At the r2SCAN level, a Ga atom (bonded to 4 O; 3.32 Å from the defect) at an O vacancy (charge 0; the missing O was bonded to 2 In and 1 Ga; nearest metals Ga at 1.2 Å, In at 1.8 Å, In at 2.6 Å, Ga at 3.3 Å and Zn at 3.6 Å) in InGaZnO4 in a low-density amorphous state at 5.53 g/cm³ (remark: not checked against measurements; a learned potential made the glass; with the core hole its sign may differ) shows an initial-state Ga 1s binding-energy shift (relative to its element's mean in the defect-free film) of 0.17 eV and an initial-state Ga 1s binding-energy shift (relative to the same atom without the defect) of -0.04 eV. According to r2SCAN+SOC + Boltzmann transport with a constant mean free path, tetragonal Hf3Si2 (space group P4/mbm, #127) (r2SCAN structure) (remark: the same calculation in r2SCAN missed its lab check; a component's sign depends on the scattering that is assumed) has an ordinary weak-field Hall coefficient at 295 K (negative if electron-like) (field along a) of 0.974 ×10⁻¹⁰ m³/C, an ordinary weak-field Hall coefficient at 295 K (negative if electron-like) (field along c) of 1.64 ×10⁻¹⁰ m³/C and an ordinary weak-field Hall coefficient at 295 K (negative if electron-like) (averaged over directions) of 1.20 ×10⁻¹⁰ m³/C. At the r2SCAN level, interstitial H near the interface of amorphous Al2O3 on amorphous InGaZnO4 (4.5 Å into the amorphous InGaZnO4 from interface 1, bonded to 1 O at charge +1, bonded to 1 Ga at charge -1, Fermi level at the VBM of amorphous InGaZnO4, against H2 molecules) (remark: one site in one model; the H stays a proton, with its electrons on the stack's own atoms; not checked against measurements) shows a formation energy (charge 0) of 2.13 eV. According to PBEsol on r2SCAN geometries, an Mo atom dissolved interstitially in amorphous SiO2 (charge +2, Fermi level at mid-gap, mean over cells' lowest sites) (remark: not checked against measurements; a learned potential made the glass) has a solution energy (against bulk Mo) of 6.03 eV and a solution energy (against a free Mo atom) of -1.08 eV. At the HSE06 level, an interstitial C atom (C_i) in m-HfO2 (net spin 0 μB at charge 0 and 1 μB at charge -1, in a metastable form at charge 0) (remark: one charge is never the lowest (negative U)) shows a mass-weighted displacement ΔQ between the charge states (0/-1) of 3.32 amu^½ Å and a largest displacement of an atom between the charge states (0/-1) of 0.42 Å. According to optB88-vdW//rev-vdW-DF2, the reaction Ti(N(CH3)2)2(NH)Cl* → Ti(N(CH3)2)2NCl* + H* on N/Ti-terminated TiN(100) (remark: the same calculation in rev-vdW-DF2 missed its lab check) has an activation barrier from the adsorbed reactant of 1.65 eV. At the r2SCAN level, an O atom (neighbours Ga at 1.80 Å (which has 3 O), Zn at 1.94 Å (4 O), Zn at 2.00 Å (5 O); 3.05 Å from the defect) at an O vacancy (charge +1; the missing O was bonded to 2 Ga and 1 Zn; nearest metals Ga at 1.4 Å, Ga at 1.7 Å, Zn at 2.6 Å, Zn at 3.1 Å and Zn at 3.2 Å) in a-GaZnO (Ga:Zn = 1:5) (remark: a learned potential made the glass; the structure isn't a minimum in HSE06; this form is never the stable one in HSE06) shows a net s spin on the atom (in its PAW sphere) of 0.002 electrons and a net p spin on the atom (in its PAW sphere) of 0.064 electrons. According to r2SCAN+rVV10, the reaction SiMe3(NMe2) → C5H14NSi* + H* (by C-H scission; SiMe3(NMe2) = (dimethylamino)trimethylsilane) on bare Ir(111) (1.02 nm² cell) has a C-H distance at the transition state (a bond that the reaction breaks) of 1.39 Å, a lower bound on the transition state's imaginary frequency of 716 cm-1 and a zero-point correction to the transition-state energy (relative to the separated reactants) of -0.09 eV. According to optB88-vdW//r2SCAN+rVV10, RuO4 adsorbed on a full inhibitor layer of hexafluoroacetylacetone (enol) (bound by Hhfac → C5HO2F6* + ½ H2; 2.5 per nm²), less one molecule per cell, on bare Ru(0001) (1.57 nm² cell) (remark: not checked against measurements) has a molecular adsorption energy (negative if bound) of -4.07 eV. According to harmonic transition-state theory on optB88-vdW//rev-vdW-DF2, SiBrI3(ads) → SiI3(ads) + Br(ads) on TiSi(210) (Si termination, b < c < a setting) (remark: the same calculation in rev-vdW-DF2 missed its lab check on barriers; it probably has a faster way to split; no saddle was found on the path) has a log10 of the reaction probability per collision from the gas (300 °C) of 0.0. At the HSE06+D3(BJ)//r2SCAN+rVV10 level, Al_4 cluster on the clean α-Al2O3(0001) surface (lowest form found, unreacted with the surface) (remark: the same calculation in r2SCAN+rVV10 missed its lab check) shows a binding energy per atom against isolated adatoms (positive if bound) of 0.47 eV, a binding energy per atom against free atoms (positive if bound) of 3.18 eV and an energy to split into adsorbed clusters of 2 and 2 atoms of 1.55 eV. At the ωB97M-V//r2SCAN+rVV10 with a CCSD(T) cluster correction level, the ligand transfer F* + Hacac → acac* + HF, which hands acac to a top Si atom (originally bonded to 3 O and 1 F) on α-cristobalite SiO2(101) with an F coverage of 4.9 nm⁻² (1.63 nm² cell) (remark: r2SCAN+rVV10 missed its lab check on barriers; the product has a lower form) shows an overall barrier (largest rise from any state to a later one, desorption included) of 1.38 eV. At the LAK level, O vacancy in amorphous SiO2 stack with Pt(111) electrodes (8.5 Å from the electrode's outer plane at interface 1, in the amorphous SiO2, at a site bonded to 2 Si, 9.9×10¹³ per cm²) (remark: one site in one model; run without spin) shows a charge state at the electrode's Fermi level of 0.00 e and a number of Bader electrons that the electrode gains from the defect of -0.05. At the HISS level, a Ge-vacancy complex (V_Si–Ge_Si) in Si-I (net spin 1 μB at charge -1 and 0 μB at charge -2, in a metastable form at charge -1) shows a mass-weighted displacement ΔQ between the charge states (-1/-2) of 6.06 amu^½ Å and a largest displacement of an atom between the charge states (-1/-2) of 0.73 Å. At the r2SCAN+rVV10 on rescaled rev-vdW-DF2 geometries level, a single Pt dopant replacing a host atom 4.4 Å under the Mo(110) surface (remark: the same calculation in rev-vdW-DF2 missed its lab check on pure metals) shows a substitution energy (Pt taken from solid Pt, Mo returned to solid Mo) of 0.34 eV. At the HSE06 on r2SCAN+rVV10 geometries level, polar orthorhombic (Pca21) ZrO2 with Co on 3.12% of the cation sites and compensating vacancies on 1.56% of the O sites (stress-free, one quasi-random Zr31CoO63 cell, uniform polarization reversal with oxygen crossing the cation planes, through Pbcm) (remark: not checked against measurements) shows a switching barrier of 155.6 meV per formula unit.